First-principles data

Task: estimate the DFT-r2SCAN result for K2ZnGeTe4 (I-42m).
Answer: theoretical density 4.63 g/cm³, energy relative to competing phases -1 meV atom⁻¹ and crystal binding energy relative to isolated atoms 2.74 eV per atom

Task: estimate the DFT-r2SCAN result for Rh2Bi3 intermetallic (P63/mmc, no. 194).
Answer: theoretical density 11.82 g/cm³, energy relative to competing phases 99 meV atom⁻¹, crystal binding energy relative to isolated atoms 3.66 eV per atom and total DOS at the Fermi energy 0.55 per eV per atom

Q: What does HSEsol give for Ag8Cu8Zn8Sn7OsSe32 (I-4, no. 82)?
A: The theoretical density is 5.93 g/cm³ and the energy relative to competing phases is 50 meV atom⁻¹.

Task: estimate the DFT-r2SCAN result for GdScO3 (P63cm).
Answer: theoretical density 6.04 g/cm³, energy relative to competing phases 29 meV atom⁻¹ and crystal binding energy relative to isolated atoms 7.09 eV per atom
In the lab, GdScO3 (perovskite, Pnma) shows a density of 6.638 g/cm³ (from unit-cell volume).

Task: estimate the DFT-r2SCAN result for Mn4GaAl (C2/m) (no spin).
Answer: theoretical density 7.62 g/cm³, crystal binding energy relative to isolated atoms 2.95 eV per atom and total DOS at the Fermi energy 0.829 per eV per atom

Q: What does r²SCAN+rVV10 give for Hg2Si2Sb3P (C2, no. 5)?
A: The theoretical density is 6.48 g/cm³, the energy relative to competing phases is 134 meV atom⁻¹ and the crystal binding energy relative to isolated atoms is 2.79 eV per atom.

Q: What does DFT-r2SCAN give for TlZnPO4 (P21, no. 4)?
A: The theoretical density is 5.75 g/cm³, the energy relative to competing phases is -24 meV atom⁻¹ and the crystal binding energy relative to isolated atoms is 4.59 eV per atom.

Q: What does r²SCAN+U+rVV10 give for SmVO3 (Pnma)?
A: The theoretical density is 7.18 g/cm³ and the energy relative to competing phases is -109 meV atom⁻¹.
Measurements on SmVO3 (Pnma) find a density of 7.03 g/cm³ (perovskite, from unit-cell volume).